Calculated properties

GaSb (F-43m) with C on 1.56% of the Ga sites (2.7×10²⁰ cm⁻³), periodic array of neutral dopants, at the undoped r2SCAN+rVV10 lattice, no spin-orbit coupling | r2SCAN meta-GGA (remark: not checked against measurements) | doping-induced valence band edge shift (aligned at the host cores) -0.016 eV | valence-band-edge spectral weight after doping 98 % | percentage contribution of carbon to the valence band maximum (VBM) 0.3 %
Mg-substituted GaSb (F-43m, 3.12% Mg occupancy on the Ga site, 5.5×10²⁰ cm⁻³), periodically repeated neutral impurity, at the pure host's r2SCAN+rVV10 lattice constants, SOC not included | TASK on r²SCAN geometries (remark: not checked against measurements) | doping-induced valence band edge shift (aligned at the host cores) 0.055 eV | valence-band-edge spectral weight after doping 98 % | percentage contribution of magnesium to the valence band maximum (VBM) 0.3 % | ΔE_CBM (doped minus undoped, host cores aligned) 0.090 eV | spectral weight retained by the conduction band edge 93 % | proportion of the CBM wavefunction residing on Mg 0.0 %